{"compound": "alpha-quartz SiO2", "space_group": "P3_221, No. 154", "system": "aluminum at the silicon position, ground-state configuration in each charge state", "method": "HSE06 hybrid DFT", "remark": "the supercell may bias an open shell's anisotropy; not checked against measurements", "lowest principal value of the elastic dipole (positive if it expands the crystal) (charge 0) [eV]": 0.3, "middle principal value of the elastic dipole (positive if it expands the crystal) (charge 0) [eV]": 1.7, "highest principal value of the elastic dipole (positive if it expands the crystal) (charge 0) [eV]": 3.6}
{"compound": "Ru(0001) (clean surface)", "system": "reaction MeSH → CH3S* + H* (MeSH = methanethiol), 1.01 nm² supercell", "method": "r2SCAN+rVV10", "remark": "not checked against measurements", "reaction energy (from the separated reactants to the adsorbed products) [eV]": -3.22}
{"compound": "melt-quenched amorphous InGaZnO4 (quench rate 3 K/ps)", "system": "O atom (neighbours Ga at 1.96 Å (which has 5 O), Zn at 2.00 Å (4 O), In at 2.08 Å (4 O); 2.62 Å from the defect) at an O vacancy holding one H (charge +1; as H on metal; the missing O was bonded to 1 Ga and 2 Zn; nearest metals Ga at 1.5 Å, Zn at 2.0 Å, Zn at 2.6 Å, Ga at 2.9 Å and Ga at 2.9 Å)", "method": "LAK ΔSCF on r2SCAN geometries", "remark": "not checked against measurements; a learned potential made the glass; includes a lasting rearrangement of the glass; without the cell's charged background, about 0.2 eV higher per unit of positive charge", "core-level O 1s binding-energy shift (relative to its element's mean in the defect-free film) [eV]": -0.53}
{"compound": "Ti-doped m-HfO2 (P21/c), 6.25 cat% Ti", "system": "Hf30Ti2O64 SQS supercell, one configuration, matched to the polar phase's (111) plane at +3% biaxial strain, own lowest-energy orientation", "method": "r2SCAN+rVV10", "remark": "not checked against measurements", "energy relative to the polar Pca21 film [meV per formula unit]": -46.6}
{"compound": "cubic Ir", "space_group": "Fm-3m, No. 225", "system": "iodine interstitial, lowest-energy site, I coordinated by 6 Ir, relative to gas-phase I2", "method": "r2SCAN meta-GGA", "remark": "not checked against measurements; the small cell strains the interstitial, raising its energy", "solution energy (without zero-point energy) [eV]": 12.73, "solution energy (with zero-point energy) [eV]": 12.77}
{"compound": "C", "space_group": "Fd-3m", "system": "in uniaxial strain normal to (110), lateral lattice held", "method": "HSE06 on r2SCAN geometries", "remark": "not checked against measurements; in r2SCAN an instability sets in before the peak", "ideal strength in uniaxial strain (estimated at r2SCAN's peak strain) [GPa]": 131.0}
{"compound": "gaseous (SiMe2O)3", "system": "name: hexamethylcyclotrisiloxane", "method": "r2SCAN-D4//ωB97X-D3(BJ)", "adiabatic ionization energy [eV]": 8.83}
{"compound": "Ag 6-mer on Si(111) with a complete CH3 termination of one CH3 on every top Si atom", "system": "lowest-energy structure lying parallel to the surface", "method": "r2SCAN+rVV10", "shortest Ag-Ag distance within the cluster [Å]": 2.65, "shortest distance to a surface H atom [Å]": 2.77, "net Bader charge on the cluster [e]": 0.06, "net Hirshfeld spin moment on the cluster [μB]": 0.0, "adhesion energy against the free cluster frozen in this shape (positive if bound) [eV]": 0.93}
{"compound": "aqueous SiH2(OH)-Ge(GeH3)3 + HF reaction (Si–Ge cleavage, SiGe cluster model)", "system": "3 additional explicit H₂O, etchant at 1 mol L⁻¹, associative reaction path", "method": "ωB97M-V/C-PCM//B3LYP-D4", "remark": "this method missed its lab check; ωB97M-V's barriers for Ge and SiGe are far above those from measured etch rates", "Gibbs energy barrier at 25 °C (largest rise from the reactants or any minimum reached first) [kJ/mol]": 69.8, "log10 of the Eyring rate per bond in s⁻¹ (25 °C, 1 mol/L of etchant)": 0.6}
{"compound": "non-crystalline Ga-Zn oxide of metal composition Ga:Zn = 1:1", "system": "Zn atom (neighbours O at 1.93, 2.03 and 2.09 Å; nearest metal Zn at 2.76 Å; 1.88 Å from the defect) with the most spin in its sphere at an O vacancy (charge +1; the missing O was bonded to 4 Zn; nearest metals Zn at 1.9 Å, Zn at 1.9 Å, Zn at 2.1 Å, Zn at 2.8 Å and Ga at 3.3 Å)", "method": "HSE06 on r2SCAN geometries", "remark": "not checked against measurements; a learned potential made the glass; the isotropic part lacks core polarization; this form is never the stable one in HSE06", "isotropic ⁶⁷Zn hyperfine coupling [MHz]": 336, "principal ⁶⁷Zn hyperfine value (smallest in size) [MHz]": 326, "principal ⁶⁷Zn hyperfine value (middle in size) [MHz]": 330, "principal ⁶⁷Zn hyperfine value (largest in size) [MHz]": 353}
{"compound": "α-Al2O3(0001) slab with a fluorinated surface holding 10.2 F per nm²", "system": "reaction Al* + 3 F* + 3 Zn(C2H5)2(g) → Al vacancy + Al(C2H5)3(g) + 3 ZnF(C2H5)(g) at a top Al atom (originally bonded to 3 F and 3 O), on a reconstructed surface, cell area 1.37 nm²", "method": "ωB97M-V//r2SCAN+rVV10", "remark": "r2SCAN+rVV10 missed its lab check on which materials etch; the starting site has a lower form; the surface has many rebuilt forms, and lower ones may exist", "overall reaction energy per atom removed [eV]": 6.87}
{"compound": "surface reaction CH3NH2_ads → CH2NH2_ads + H_ads on single-crystal Co(0001)", "method": "harmonic transition-state theory on optB88-vdW//rev-vdW-DF2", "remark": "the same calculation in rev-vdW-DF2 missed its lab check on barriers", "log10 of the forward rate constant in s⁻¹ (200 °C)": 3.0, "log10 of the forward rate constant in s⁻¹ (300 °C)": 4.6, "log10 of the forward rate constant in s⁻¹ (400 °C)": 5.8, "log10 of the backward rate constant in s⁻¹ (300 °C, per site at unit coverages)": 5.5, "log10 of the reaction probability per collision from the gas (300 °C)": -3.1}